r²SCAN predicts that the complex formed by an interstitial oxygen atom and substitutional nitrogen in c-silicon (net spin 0 μB at charge +1 and 1 μB at charge 0) (remark: this method missed its lab check) has a (0/+) level relative to the valence band maximum of 0.00 eV and a (0/+) level's depth below the conduction band minimum of 0.77 eV.
r²SCAN predicts that the complex formed by a titanium-for-hafnium substitution and a magnesium-for-hafnium substitution in monoclinic hafnia (No. 14) (net spin 0 μB at charge 0 and 1 μB at charge -1, in a metastable form at charge -1) (remark: one charge is never the lowest (negative U); this method missed its lab check) has a (−/0) level relative to the valence band maximum of 0.88 eV and a (−/0) level's depth below the conduction band minimum of 3.71 eV.
HSE06 gives Zn on Zr's site in monoclinic ZrO2 (P21/c) (net spin 0 μB at charge 0 and 1 μB at charge -1) (remark: one charge is never the lowest (negative U)) a (−/0) level relative to the valence band maximum of 1.81 eV and a (−/0) level's depth below the conduction band minimum of 3.48 eV.
G0W0@r2SCAN + r2SCAN relaxation energies gives a lead-for-hafnium substitution in hafnon (hafnium silicate) (remark: spin-orbit coupling matters here, and is left out; may be too deep; a charge may not be stable; the host's gap may be too narrow; not converged with the cell's size; not checked against measurements) a (−/0) level relative to the valence band maximum of 3.77 eV and a (2−/−) level relative to the valence band maximum of 3.81 eV.